Calculated properties

When V_Si near the SiO<sub>2</sub>/Si<sub>0.75</sub>Ge<sub>0.25</sub>(110) interface (Si<sub>0.75</sub>Ge<sub>0.25</sub> pseudomorphic to Si) (d<sub>int</sub> = 4.5 Å in Si<sub>0.75</sub>Ge<sub>0.25</sub> (interface #2), 1NN shell: 1 Ge, 3 Si) is calculated with TASK (remark: one site in one model; shallow levels aren't counted; a nearby site is lower; a lower state of another sort isn't counted; a broken-symmetry spin state), the most stable defect charge state with the Fermi energy at the valence-band maximum of Si<sub>0.75</sub>Ge<sub>0.25</sub> is 0.00 e and the stable charge state at the CBM of Si<sub>0.75</sub>Ge<sub>0.25</sub> is -2 e.